crystal, space group, method, result
hexagonal WPdGe, P-62m, MACE-MPA-0 (machine-learned potential), stiffness matrix element C44 113.2 GPa; Poisson's ratio ν_H in the Hill approximation 0.381; polycrystalline P-wave velocity 5.058 km s⁻¹; polycrystalline transverse sound velocity 2.214 km s⁻¹; Debye temperature from elastic constants 302.0 K
YInN2, R-3m, PET-MAD-S 1.6 (machine-learned potential), stiffness matrix element C44 67.36 GPa; Poisson's ratio ν_H in the Hill approximation 0.301; polycrystalline P-wave velocity 6.464 km s⁻¹; polycrystalline transverse sound velocity 3.446 km s⁻¹; Debye temperature from elastic constants 481.4 K
trigonal In3P2As, P3m1, GFN1-xTB (tight binding), stiffness matrix element C44 17.68 GPa; Poisson's ratio ν_H in the Hill approximation 0.351; empirical Vickers hardness estimate 3.106 GPa; polycrystalline P-wave velocity 4.271 km s⁻¹; polycrystalline transverse sound velocity 2.043 km s⁻¹; Debye temperature from elastic constants 227.9 K
niobium gallium carbide MAX phase, P63/mmc, PET-OMat-S (machine-learned potential), stiffness matrix element C44 125.1 GPa